DFT results

formula; symmetry; functional; computed band gap [eV]
BiClF2; P4/mmm, no. 123; HSE06@PBE; 2.44